Computed values

V7Ge in No. 200, (111) face, terminated by 3 V, with Ge beneath; r²SCAN; work function 3.83 eV
Ti4GeSi7 in No. 24, (312) face, Ti2Si4-terminated, with Ti2GeSi3 beneath; r²SCAN; work function 4.16 eV